Calculated properties

Q: What does r2SCAN+rVV10 with HSE06 band edges give for an interstitial H atom in ZnAlSbTe (R3m, No. 160)?
A: The (+/−) charge transition level above the VBM is 0.83 eV and the (+/−) charge transition level below the CBM is 1.22 eV.

Q: What does PBE0 give for the N–N complex (N_O–N_O) in ZrSiO4 (zirconium(IV) silicate) (I4_1/amd, No. 141) (remark: the host may rearrange around N_O–N_O(+3))?
A: The (3+/+) charge transition level above the VBM is 2.27 eV.

Task: estimate the r2SCAN with HSE06 band edges result for Cr on the Sn site in Ti3Sn7O20 (Cmmm, No. 65) (4l site at (0, 0.5, 0.1)).
Answer: (2+/+) charge transition level above the VBM 0.51 eV, (2+/+) charge transition level below the CBM 3.20 eV, (+/0) charge transition level above the VBM 1.19 eV, (+/0) charge transition level below the CBM 2.52 eV, (0/−) charge transition level above the VBM 1.74 eV and (0/−) charge transition level below the CBM 1.97 eV

Q: What does DD-RSH-CAM give for Li on Zn's site in 15R-ZnS (R3m) (site 3a at 0 0 0) (remark: further charges may be stable)?
A: The (+/0) charge transition level above the VBM is 0.56 eV, the (+/0) charge transition level below the CBM is 3.57 eV, the (0/−) charge transition level above the VBM is 0.58 eV and the (0/−) charge transition level below the CBM is 3.56 eV.
As measured, ZnS (phase not stated) has a defect level above the valence band of 150 meV (for Li, acceptor).